Relaxed structures from a DFT study of an N dangling bond (backed by three Al) near the interface of Al2O3 on Al0.25Ga0.75N(0001)

They can include metastable forms and reference structures, such as a clean host or a free molecule. Learned potentials proposed many of the starting structures, and made any amorphous part.

A reaction's end (Al71Ga56H4N75O79), relaxed in r2SCAN:
285
Lattice="11.4785 0 0 -0.4415 11.47 0 -0.3357 -0.4538 23.5157" pbc="T T T"
N 3.488 0.889 0.015
N 5.577 3.181 0.003
N 2.527 4.001 0.125
N 10.943 4.796 0.092
N 7.847 5.505 0.06
N 0.802 10.096 0.063
N 0.358 1.688 0.203
N 8.729 2.405 0.159
N 4.717 6.293 0.198
N 6.923 8.607 0.176
N 1.74 7.087 0.275
N 10.044 7.851 0.326
N 3.954 9.337 0.252
N 9.119 10.928 0.336
N 6.545 0.198 0.361
Al 5.218 1.411 0.715
Ga 2.189 2.175 0.734
Ga 7.349 3.731 0.699
Ga 10.484 3.01 0.766
Ga 4.322 4.468 0.768
Ga 1.216 5.262 0.8
Ga 9.576 6.009 0.81
Ga 6.541 6.789 0.782
Al 3.496 7.588 0.844
Al 5.687 9.928 0.822
Ga 2.573 10.626 0.763
Ga 10.954 11.343 0.814
Al 8.226 0.7 0.875
Ga 0.358 8.36 0.854
Ga 8.663 9.103 0.903
N 5.148 1.421 2.685
N 2.146 2.175 2.704
N 10.518 2.981 2.709
N 7.393 3.731 2.683
N 4.314 4.498 2.72
N 6.524 6.801 2.733
N 3.396 7.562 2.73
N 5.657 9.882 2.743
N 2.553 10.674 2.723
N 8.267 0.696 2.773
N 1.236 5.31 2.752
N 9.612 6.017 2.761
N 0.394 8.311 2.793
N 8.725 9.095 2.818
N 10.954 11.375 2.755
Al 6.502 0.192 3.276
Al 3.441 0.941 3.339
Ga 5.63 3.196 3.324
Ga 2.546 3.981 3.339
Ga 4.752 6.291 3.348
Ga 3.878 9.37 3.34
Ga 0.363 1.702 3.357
Ga 8.736 2.476 3.354
Ga 10.95 4.754 3.383
Ga 7.83 5.507 3.356
Al 1.683 7.05 3.372
Ga 10.067 7.814 3.381
Ga 6.944 8.59 3.4
Ga 0.813 10.12 3.397
Ga 9.165 10.9 3.394
N 6.52 0.184 5.213
N 3.401 0.9 5.258
N 0.312 1.726 5.316
N 8.785 2.485 5.316
N 5.646 3.223 5.282
N 2.544 3.981 5.294
N 10.929 4.71 5.342
N 7.812 5.549 5.31
N 4.796 6.318 5.307
N 1.666 7.038 5.272
N 10.036 7.841 5.333
N 3.838 9.39 5.298
N 0.826 10.129 5.345
N 9.175 10.841 5.35
N 6.991 8.565 5.356
Ga 8.279 0.683 5.909
Ga 5.181 1.429 5.887
Ga 2.099 2.195 5.943
Al 10.504 2.962 5.947
Ga 7.416 3.738 5.916
Ga 4.32 4.511 5.888
Ga 1.225 5.259 5.948
Ga 9.606 6.03 5.918
Al 6.531 6.811 5.905
Ga 3.431 7.587 5.911
Ga 0.348 8.33 5.934
Al 8.735 9.089 5.927
Ga 5.635 9.879 5.898
Al 2.552 10.635 5.923
Ga 11.389 -0.079 5.96
N 5.164 1.448 7.847
N 4.272 4.498 7.832
N 6.536 6.809 7.795
N 8.756 9.1 7.826
N 2.57 10.609 7.826
N -0.054 -0.048 7.921
N 8.287 0.709 7.878
N 2.061 2.232 7.924
N 10.501 2.907 7.86
N 7.442 3.703 7.872
N 1.254 5.228 7.927
N 9.62 6.015 7.862
N 3.435 7.626 7.868
N 0.351 8.318 7.887
N 5.587 9.879 7.856
Ga 5.631 3.237 8.433
Ga 4.761 6.302 8.409
Ga 6.964 8.622 8.432
Ga 6.505 0.195 8.494
Ga 3.4 0.925 8.505
Al 0.334 1.692 8.539
Al 8.751 2.449 8.458
Al 2.575 3.972 8.477
Ga 10.909 4.722 8.502
Ga 7.842 5.526 8.464
Ga 1.682 7.056 8.504
Ga 10.06 7.796 8.503
Al 3.86 9.382 8.467
Ga 0.811 10.098 8.534
Ga 9.195 10.888 8.493
N 8.779 2.468 10.346
N 4.771 6.281 10.331
N 5.607 3.272 10.375
N 2.656 3.982 10.39
N 7.816 5.537 10.415
N 6.942 8.698 10.371
N 3.858 9.417 10.369
N 9.217 10.886 10.445
N 6.464 0.206 10.463
N 3.371 0.892 10.481
N 0.306 1.685 10.493
N 10.879 4.698 10.477
N 1.695 7.031 10.483
N 10.065 7.761 10.454
N 0.854 10.048 10.505
Ga 7.408 3.716 10.914
Ga 1.237 5.201 10.888
Ga 5.127 1.516 11.026
Al 10.461 2.932 11.041
Al 4.386 4.564 10.98
Ga 6.507 6.865 10.952
Ga 3.498 7.599 10.971
Ga 8.75 9.109 10.995
Al 5.6 9.907 10.984
Ga 8.282 0.686 11.061
Ga 2.088 2.231 11.06
Ga 0.342 8.259 11.141
Al 2.557 10.603 11.114
Ga -0.058 -0.18 11.181
Ga 9.543 6.009 11.168
H 8.314 0.698 12.596
O 4.741 4.763 12.744
O 1.162 4.989 12.721
O 6.605 7.332 12.723
O 5.35 9.892 12.727
O 7.342 3.369 12.753
O 3.872 7.472 12.778
O 9.071 8.962 12.822
O 4.739 2.026 12.851
O 10.411 2.975 12.871
O 2.602 10.795 12.917
O 1.872 2.421 12.989
O 9.01 6.104 13.006
O 0.235 7.881 13.049
O -0.239 10.734 12.991
Al 5.694 3.393 13.619
Al 8.164 7.643 13.55
Al 8.768 2.846 13.742
Al 0.519 3.557 13.666
Al 5.327 8.274 13.691
Al 3.982 6.023 13.8
Al 0.833 6.375 13.779
Al 4.184 10.714 13.824
Al 10.58 9.201 13.939
Al 3.323 2.17 13.984
Al 1.142 11.171 14.192
O 8.684 1.281 14.628
O -0.363 5.362 14.606
O 2.399 6.169 14.657
O 5.536 0.393 14.816
O 4.135 3.553 14.84
Al 9.333 5.698 14.793
O 6.966 8.549 14.754
O 5.103 6.757 14.914
O 4.249 9.29 14.864
O 3.08 0.716 15.018
O 9.592 7.595 14.99
O 0.424 0.806 15.065
O 6.674 2.911 15.089
O 9.029 3.943 15.056
O 0.755 9.663 15.125
O 9.478 10.188 15.118
Al 10.156 0.442 15.267
Al 7.037 1.085 15.432
O 0.851 3.353 15.405
O 7.522 5.839 15.53
Al 8.005 9.532 15.84
Al 6.507 7.223 16.008
Al 7.497 4.13 16.18
Al -0.119 4.737 16.332
Al 4.502 0.754 16.355
Al 2.347 6.35 16.425
O 7.272 11.005 16.405
Al 0.545 1.925 16.555
Al 4.345 3.873 16.578
Al 4.028 9.02 16.555
O 2.506 8.099 16.731
O 10.296 1.267 16.799
O 9.746 5.685 16.821
Al 0.992 9.124 16.774
O 0.742 6.121 16.91
Al 9.645 7.469 16.905
O 6.147 1.33 17.037
O 7.983 8.164 16.985
O 3.826 2.281 17.146
O 5.925 4.415 17.236
O 5.304 7.928 17.219
O 3.273 5.126 17.297
O 10.811 8.77 17.297
O 3.949 10.654 17.292
O -0.218 3.405 17.554
O 8.478 3.702 17.673
Al 7.16 0.275 17.926
O 1.499 1.332 17.999
Al 9.599 2.386 17.959
O 1.569 9.81 18.366
Al 9.076 5.25 18.558
O 8.456 1.121 18.677
Al 3.276 2.225 18.82
O 9.719 7.107 18.863
Al 5.062 7.563 18.943
Al 10.28 9.209 18.97
Al 1.521 -0.08 19.103
Al 5.898 4.533 19.051
O 5.898 10.696 19.088
O 2.121 3.589 19.207
Al 2.914 5.227 19.243
O 3.737 8.713 19.247
O 8.678 10.026 19.16
Al 4.072 10.557 19.21
O -0.633 10.922 19.178
Al 0.282 3.347 19.329
O 4.651 5.892 19.32
O 1.684 6.557 19.377
Al 9.837 0.378 19.547
O 3.392 0.524 19.455
O 10.544 2.056 19.488
O 10.632 4.827 19.513
Al 1.942 8.366 19.531
O 4.863 3.13 19.577
O 7.527 5.115 19.587
Al -0.187 6.572 19.691
Al 7.116 9.575 19.692
O 6.497 7.988 19.789
O 0.116 8.422 19.946
O 1.569 -0.34 21.019
O 0.537 3.515 21.21
O 3.06 5.011 21.176
O 3.962 10.53 21.159
O 9.287 0.514 21.285
O 6.662 1.763 21.324
O 2.048 8.595 21.345
O 3.377 2.194 21.422
O 5.807 4.635 21.435
Al 5.143 2.877 21.467
O 8.888 3.731 21.45
Al 7.587 5.075 21.533
O 10.803 6.285 21.453
O 7.256 9.661 21.454
Al 3.163 0.359 21.571
O 8.018 6.851 21.598
O 4.821 7.554 21.584
O 10.019 9.202 21.609
Al 0.47 9.521 21.637
Al 10.579 4.461 21.689
H 6.437 0.926 21.795
Al 8.426 2.019 21.82
Al 2.217 3.552 21.769
Al 6.621 8.006 21.76
Al 4.473 5.81 21.852
Al 3.675 8.931 21.913
Al 9.628 7.468 22.019
Al 8.733 10.384 22.044
H 0.025 1.208 22.697
H 1.369 6.661 22.77

A reaction's end (Al71Ga56H4N75O79), relaxed in HSE06:
285
Lattice="11.4785 0 0 -0.4415 11.47 0 -0.3357 -0.4538 23.5157" pbc="T T T"
N 3.487 0.887 0.017
N 5.572 3.181 0.046
N 2.526 4 0.121
N 10.946 4.796 0.118
N 7.838 5.496 0.073
N 0.798 10.093 0.066
N 0.353 1.684 0.205
N 8.72 2.4 0.157
N 4.706 6.292 0.208
N 6.916 8.595 0.189
N 6.531 0.165 0.322
N 1.731 7.083 0.285
N 10.036 7.846 0.329
N 3.943 9.331 0.255
N 9.11 10.924 0.33
Al 5.169 1.46 0.729
Ga 2.179 2.181 0.726
Ga 7.343 3.72 0.689
Ga 10.472 3.008 0.754
Ga 4.316 4.465 0.769
Ga 1.218 5.256 0.806
Ga 9.567 6.001 0.809
Ga 6.534 6.766 0.782
Al 3.482 7.575 0.85
Ga 2.562 10.626 0.761
Ga 10.952 11.341 0.81
Al 8.278 0.72 0.884
Ga 0.351 8.354 0.854
Ga 8.662 9.095 0.9
Al 5.66 9.837 0.863
N 5.164 1.395 2.675
N 2.147 2.171 2.702
N 10.509 2.971 2.708
N 7.391 3.727 2.69
N 4.309 4.492 2.729
N 6.516 6.8 2.738
N 3.392 7.562 2.737
N 5.654 9.892 2.75
N 2.545 10.67 2.722
N 8.235 0.684 2.762
N 1.233 5.304 2.76
N 9.606 6.015 2.765
N 0.387 8.309 2.796
N 8.719 9.091 2.817
N 10.942 11.372 2.753
Al 6.496 0.184 3.339
Al 3.436 0.932 3.337
Ga 5.632 3.195 3.32
Ga 2.543 3.977 3.345
Ga 3.862 9.368 3.348
Ga 0.359 1.699 3.354
Ga 8.729 2.477 3.353
Ga 10.944 4.748 3.381
Ga 7.825 5.504 3.357
Ga 4.747 6.285 3.352
Al 1.676 7.046 3.375
Ga 10.062 7.807 3.382
Ga 6.947 8.58 3.405
Ga 0.803 10.117 3.398
Ga 9.157 10.891 3.393
N 6.517 0.18 5.24
N 3.4 0.898 5.255
N 0.309 1.723 5.313
N 8.779 2.477 5.314
N 5.641 3.215 5.279
N 2.54 3.977 5.298
N 10.923 4.707 5.341
N 7.807 5.545 5.312
N 4.791 6.316 5.311
N 1.661 7.036 5.275
N 10.031 7.839 5.334
N 3.836 9.388 5.299
N 0.822 10.128 5.344
N 9.169 10.84 5.346
N 6.985 8.563 5.357
Ga 8.282 0.681 5.923
Ga 5.172 1.43 5.899
Ga 2.093 2.193 5.944
Al 10.501 2.959 5.945
Ga 7.411 3.734 5.915
Ga 4.316 4.507 5.889
Ga 1.219 5.254 5.949
Ga 9.601 6.027 5.92
Al 6.527 6.807 5.908
Ga 3.426 7.583 5.914
Ga 0.344 8.328 5.935
Al 8.731 9.086 5.93
Ga 5.628 9.87 5.912
Al 2.548 10.633 5.923
Ga 11.386 -0.08 5.961
N 4.269 4.497 7.831
N 6.532 6.808 7.797
N 8.752 9.1 7.827
N 2.566 10.609 7.824
N -0.058 -0.049 7.919
N 8.284 0.707 7.883
N 5.159 1.447 7.851
N 2.057 2.229 7.922
N 10.498 2.906 7.857
N 7.436 3.702 7.869
N 1.25 5.228 7.925
N 9.617 6.013 7.862
N 3.432 7.624 7.867
N 0.348 8.317 7.885
N 5.584 9.878 7.86
Ga 5.626 3.237 8.437
Ga 4.757 6.3 8.412
Ga 6.96 8.62 8.436
Ga 6.5 0.194 8.499
Ga 3.395 0.923 8.507
Al 0.329 1.691 8.541
Al 8.748 2.451 8.457
Al 2.571 3.972 8.477
Ga 10.906 4.72 8.502
Ga 7.84 5.524 8.465
Ga 1.679 7.055 8.505
Ga 10.057 7.795 8.503
Al 3.856 9.38 8.466
Ga 0.809 10.096 8.534
Ga 9.194 10.888 8.498
N 8.777 2.473 10.34
N 4.77 6.28 10.333
N 5.604 3.272 10.374
N 2.652 3.982 10.389
N 7.811 5.539 10.415
N 6.939 8.701 10.371
N 3.854 9.416 10.364
N 9.216 10.886 10.445
N 6.461 0.208 10.461
N 3.367 0.893 10.478
N 0.304 1.684 10.493
N 10.875 4.701 10.474
N 1.694 7.03 10.479
N 10.062 7.761 10.45
N 0.851 10.046 10.5
Ga 7.405 3.718 10.915
Ga 1.234 5.202 10.888
Ga 5.124 1.515 11.024
Al 10.458 2.934 11.04
Al 4.384 4.563 10.984
Ga 6.505 6.869 10.957
Ga 3.497 7.599 10.968
Ga 8.748 9.109 10.998
Al 5.594 9.91 10.985
Ga 8.282 0.691 11.053
Ga 2.085 2.232 11.064
Ga 0.341 8.257 11.142
Al 2.554 10.603 11.108
Ga -0.058 -0.182 11.181
Ga 9.538 6.012 11.169
H 8.321 0.72 12.592
O 7.336 3.367 12.747
O 1.156 4.991 12.718
O 6.607 7.351 12.721
O 5.334 9.908 12.725
O 4.74 2.022 12.844
O 4.737 4.761 12.751
O 3.884 7.481 12.77
O 9.076 8.96 12.82
O 10.406 2.978 12.866
O 2.594 10.788 12.905
O 1.879 2.429 12.988
O 9.007 6.113 13.005
O 0.239 7.875 13.046
O -0.237 10.728 12.988
Al 5.693 3.382 13.625
Al 8.165 7.648 13.555
Al 8.758 2.85 13.747
Al 0.513 3.562 13.665
Al 5.329 8.295 13.691
Al 3.998 6.042 13.794
Al 0.838 6.372 13.784
Al 4.168 10.735 13.832
Al 10.582 9.195 13.942
Al 3.328 2.159 13.981
Al 1.143 11.152 14.188
O 8.698 1.279 14.621
O -0.364 5.357 14.596
O 2.415 6.169 14.645
O 5.552 0.399 14.814
O 4.156 3.523 14.845
Al 9.334 5.706 14.793
O 6.974 8.562 14.751
O 5.111 6.781 14.91
O 4.251 9.306 14.864
O 3.108 0.684 14.99
O 9.027 3.956 15.048
O 9.597 7.601 14.987
O 0.448 0.798 15.067
O 6.699 2.909 15.081
O 0.751 9.647 15.122
O 9.486 10.195 15.112
Al 10.174 0.447 15.259
Al 7.053 1.083 15.432
O 0.843 3.351 15.398
O 7.526 5.851 15.533
Al 8.017 9.54 15.836
Al 6.516 7.24 16.004
Al 7.506 4.137 16.181
Al -0.116 4.741 16.327
Al 4.522 0.75 16.352
Al 2.361 6.346 16.417
O 7.281 11.008 16.402
Al 0.554 1.93 16.557
Al 4.357 3.855 16.588
Al 4.033 9.027 16.553
O 2.518 8.098 16.727
O 10.315 1.286 16.778
O 9.751 5.69 16.817
Al 0.991 9.105 16.771
O 0.747 6.139 16.866
Al 9.647 7.47 16.908
O 6.16 1.33 17.032
O 7.99 8.174 16.977
O 3.823 2.26 17.136
O 5.934 4.412 17.231
O 5.313 7.944 17.221
O 3.273 5.11 17.287
O 10.808 8.774 17.301
O 3.956 10.657 17.297
O -0.202 3.412 17.553
O 8.495 3.703 17.666
Al 7.17 0.28 17.925
O 1.512 1.328 18
Al 9.614 2.384 17.951
O 1.563 9.802 18.36
O 8.491 1.101 18.645
Al 9.081 5.244 18.558
Al 3.262 2.233 18.812
O 9.724 7.111 18.861
Al 5.064 7.584 18.943
Al 10.28 9.211 18.974
Al 1.521 -0.086 19.101
Al 5.887 4.546 19.052
O 5.903 10.704 19.085
O 2.104 3.592 19.217
Al 2.925 5.22 19.244
O 8.683 10.016 19.221
Al 4.083 10.568 19.212
O -0.634 10.925 19.183
Al 0.275 3.364 19.337
O 4.646 5.92 19.301
O 3.738 8.731 19.262
O 1.681 6.563 19.358
O 3.396 0.523 19.47
O 10.553 2.064 19.482
O 4.783 3.195 19.532
O 10.641 4.842 19.499
Al 1.94 8.366 19.527
Al 9.844 0.393 19.567
O 7.526 5.117 19.576
Al -0.188 6.573 19.694
Al 7.106 9.603 19.728
O 6.485 8.016 19.812
O 0.113 8.428 19.956
O 1.58 -0.348 21.019
O 6.706 2.005 21.228
O 0.541 3.529 21.22
O 3.04 5.038 21.175
O 3.977 10.528 21.19
O 9.281 0.527 21.292
O 2.041 8.587 21.346
O 3.399 2.201 21.428
Al 5.217 2.857 21.418
O 5.785 4.68 21.426
Al 3.178 0.373 21.549
O 8.926 3.766 21.48
Al 7.581 5.043 21.516
O 10.805 6.286 21.458
O 7.229 9.673 21.499
O 8.008 6.841 21.609
O 4.814 7.557 21.602
O 10.016 9.195 21.627
Al 0.469 9.518 21.63
Al 10.584 4.464 21.714
Al 8.322 2.038 21.777
Al 2.234 3.555 21.751
Al 6.615 7.991 21.759
Al 4.46 5.811 21.856
Al 3.662 8.921 21.904
Al 9.619 7.458 22.017
Al 8.74 10.393 22.026
H 0.01 1.209 22.702
H 6.224 -0.309 22.814
H 1.365 6.654 22.782

A reaction's end (Al71Ga56H4N75O79), relaxed in HSE06:
285
Lattice="11.4785 0 0 -0.4415 11.47 0 -0.3357 -0.4538 23.5157" pbc="T T T"
N 3.486 0.889 0.017
N 5.575 3.184 0.009
N 2.526 4.001 0.124
N 10.943 4.795 0.098
N 7.845 5.506 0.067
N 0.802 10.097 0.069
N 0.358 1.688 0.212
N 8.73 2.407 0.167
N 4.716 6.294 0.203
N 6.922 8.608 0.18
N 1.739 7.088 0.282
N 10.043 7.852 0.329
N 3.951 9.338 0.252
N 9.119 10.929 0.338
N 6.544 0.2 0.371
Al 5.216 1.413 0.719
Ga 2.19 2.176 0.737
Ga 7.347 3.731 0.702
Ga 10.485 3.01 0.773
Ga 4.319 4.469 0.77
Ga 1.217 5.263 0.802
Ga 9.575 6.01 0.811
Ga 6.539 6.791 0.784
Al 3.496 7.59 0.849
Al 5.686 9.93 0.825
Ga 2.574 10.627 0.765
Ga 10.953 11.344 0.819
Al 8.225 0.699 0.88
Ga 0.358 8.361 0.858
Ga 8.661 9.106 0.904
N 5.146 1.424 2.689
N 2.146 2.178 2.707
N 10.517 2.982 2.715
N 7.392 3.732 2.687
N 4.313 4.5 2.722
N 6.523 6.803 2.735
N 3.396 7.565 2.734
N 5.655 9.88 2.746
N 2.551 10.676 2.725
N 8.268 0.696 2.778
N 1.235 5.31 2.754
N 9.611 6.019 2.763
N 0.392 8.313 2.797
N 8.724 9.096 2.819
N 10.953 11.376 2.759
Al 6.5 0.192 3.273
Al 3.439 0.941 3.341
Ga 5.629 3.198 3.325
Ga 2.547 3.982 3.343
Ga 4.751 6.292 3.349
Ga 3.876 9.373 3.341
Ga 0.362 1.702 3.36
Ga 8.735 2.478 3.356
Ga 10.949 4.756 3.385
Ga 7.829 5.509 3.356
Al 1.682 7.051 3.373
Ga 10.065 7.814 3.382
Ga 6.945 8.591 3.4
Ga 0.813 10.122 3.4
Ga 9.164 10.898 3.396
N 6.52 0.186 5.213
N 3.399 0.902 5.261
N 0.311 1.728 5.318
N 8.783 2.487 5.317
N 5.644 3.224 5.284
N 2.544 3.983 5.297
N 10.928 4.713 5.344
N 7.811 5.55 5.311
N 4.794 6.32 5.308
N 1.665 7.04 5.274
N 10.036 7.842 5.335
N 3.838 9.392 5.299
N 0.825 10.131 5.347
N 6.99 8.567 5.356
N 9.175 10.842 5.351
Ga 8.278 0.684 5.907
Ga 5.18 1.429 5.884
Ga 2.097 2.198 5.944
Al 10.503 2.963 5.946
Ga 7.414 3.74 5.915
Ga 4.32 4.513 5.889
Ga 1.224 5.259 5.948
Ga 9.604 6.032 5.92
Al 6.53 6.813 5.905
Ga 3.431 7.59 5.911
Ga 0.348 8.332 5.934
Al 8.734 9.09 5.927
Ga 5.634 9.882 5.896
Al 2.552 10.636 5.922
Ga 11.389 -0.077 5.962
N 5.163 1.449 7.845
N 4.271 4.501 7.832
N 6.535 6.811 7.796
N 8.755 9.103 7.827
N 2.568 10.612 7.826
N -0.054 -0.046 7.922
N 8.285 0.71 7.876
N 2.06 2.233 7.924
N 10.501 2.91 7.859
N 7.438 3.706 7.87
N 1.253 5.231 7.927
N 9.62 6.016 7.863
N 3.435 7.627 7.868
N 0.351 8.32 7.886
N 5.587 9.882 7.854
Ga 5.628 3.238 8.432
Ga 4.76 6.303 8.409
Ga 6.962 8.624 8.428
Ga 6.503 0.197 8.492
Ga 3.4 0.926 8.502
Al 0.332 1.694 8.539
Al 8.749 2.453 8.452
Al 2.574 3.975 8.476
Ga 10.909 4.723 8.5
Ga 7.842 5.528 8.462
Ga 1.682 7.058 8.503
Ga 10.06 7.798 8.5
Al 3.86 9.384 8.462
Ga 0.812 10.1 8.533
Ga 9.195 10.892 8.492
N 8.778 2.475 10.338
N 4.772 6.282 10.332
N 5.605 3.273 10.372
N 2.653 3.984 10.39
N 7.813 5.54 10.413
N 6.942 8.701 10.367
N 3.857 9.418 10.364
N 9.218 10.888 10.444
N 6.464 0.209 10.46
N 3.37 0.895 10.477
N 0.306 1.687 10.493
N 10.877 4.703 10.473
N 1.696 7.031 10.481
N 10.064 7.763 10.45
N 0.854 10.048 10.503
Ga 7.406 3.719 10.911
Ga 1.235 5.203 10.887
Ga 8.285 0.694 11.048
Ga 5.126 1.517 11.02
Al 10.459 2.936 11.035
Al 4.385 4.565 10.98
Ga 6.507 6.871 10.95
Ga 3.498 7.601 10.965
Ga 8.75 9.111 10.992
Al 5.598 9.91 10.979
Ga 2.087 2.233 11.059
Ga 0.342 8.259 11.139
Al 2.557 10.606 11.109
Ga -0.056 -0.179 11.177
Ga 9.54 6.013 11.164
H 8.327 0.732 12.589
O 7.337 3.369 12.748
O 4.733 4.759 12.749
O 1.149 4.987 12.72
O 6.61 7.346 12.718
O 5.342 9.899 12.723
O 4.742 2.022 12.845
O 3.881 7.477 12.77
O 9.078 8.962 12.818
O 10.407 2.976 12.865
O 2.601 10.797 12.911
O 1.879 2.424 12.989
O 9.009 6.112 13.004
O 0.238 7.878 13.048
O -0.234 10.735 12.989
Al 8.168 7.648 13.549
Al 5.692 3.385 13.62
Al 8.76 2.846 13.74
Al 0.515 3.552 13.661
Al 5.331 8.283 13.685
Al 3.991 6.037 13.792
Al 0.832 6.371 13.779
Al 4.177 10.719 13.824
Al 10.585 9.204 13.934
Al 3.33 2.157 13.979
Al 1.142 11.162 14.193
O 8.691 1.28 14.625
O -0.367 5.369 14.606
O 2.406 6.167 14.647
O 6.972 8.554 14.75
O 5.541 0.393 14.813
O 4.148 3.526 14.846
Al 9.329 5.703 14.791
O 5.109 6.77 14.906
O 4.254 9.295 14.863
O 3.092 0.701 15.009
O 9.024 3.95 15.047
O 9.583 7.597 14.991
O 0.432 0.799 15.073
O 6.687 2.907 15.084
O 0.752 9.656 15.125
O 9.486 10.19 15.112
Al 10.162 0.443 15.266
Al 7.043 1.08 15.427
O 0.828 3.348 15.4
O 7.52 5.842 15.54
Al 8.018 9.529 15.831
Al 6.511 7.232 16.001
Al 7.502 4.13 16.178
Al -0.124 4.736 16.327
Al 4.513 0.746 16.353
Al 2.353 6.34 16.417
O 7.284 11.002 16.395
Al 0.542 1.926 16.558
Al 4.352 3.857 16.583
Al 4.029 9.014 16.551
O 2.508 8.092 16.722
O 10.3 1.273 16.795
O 9.747 5.682 16.82
Al 0.99 9.109 16.77
O 0.749 6.114 16.897
Al 9.639 7.463 16.907
O 6.156 1.317 17.03
O 7.983 8.169 16.981
O 3.833 2.266 17.153
O 5.929 4.399 17.241
O 5.304 7.925 17.218
O 3.277 5.115 17.292
O 10.809 8.762 17.299
O 3.952 10.648 17.292
O -0.214 3.406 17.557
O 8.485 3.701 17.671
Al 7.169 0.263 17.916
O 1.498 1.335 18.008
Al 9.603 2.384 17.957
O 1.562 9.801 18.362
Al 9.079 5.243 18.559
O 8.463 1.112 18.668
Al 3.272 2.219 18.823
O 9.718 7.095 18.859
Al 5.059 7.565 18.943
Al 10.288 9.213 18.968
Al 1.524 -0.086 19.102
Al 5.897 4.532 19.053
O 5.903 10.691 19.083
O 2.123 3.587 19.216
Al 2.915 5.225 19.243
O 3.732 8.711 19.247
O 8.684 10.022 19.175
Al 4.073 10.552 19.207
O -0.632 10.924 19.179
Al 0.281 3.346 19.331
O 4.651 5.893 19.315
O 1.679 6.554 19.377
Al 9.838 0.378 19.549
O 3.39 0.517 19.454
O 10.541 2.057 19.487
O 10.632 4.824 19.516
Al 1.937 8.363 19.532
O 4.862 3.132 19.585
O 7.527 5.106 19.59
Al -0.194 6.568 19.693
Al 7.118 9.576 19.698
O 6.487 7.995 19.796
O 0.111 8.417 19.949
O 1.571 -0.346 21.018
O 0.537 3.518 21.211
O 3.065 5.008 21.177
O 3.959 10.526 21.157
O 9.283 0.517 21.287
O 6.66 1.769 21.341
O 2.044 8.592 21.345
O 3.377 2.19 21.423
O 5.806 4.638 21.441
Al 5.139 2.882 21.471
O 8.888 3.73 21.461
Al 7.587 5.074 21.538
O 10.792 6.282 21.453
O 7.259 9.658 21.459
Al 3.163 0.354 21.57
O 8.013 6.852 21.603
O 4.818 7.553 21.59
O 10.022 9.202 21.618
Al 0.471 9.521 21.642
Al 10.578 4.46 21.694
H 6.434 0.944 21.821
Al 8.424 2.02 21.83
Al 2.219 3.551 21.765
Al 6.617 8.007 21.765
Al 4.473 5.809 21.858
Al 3.67 8.93 21.912
Al 9.623 7.468 22.022
Al 8.735 10.384 22.045
H 0.024 1.21 22.709
H 1.372 6.665 22.78
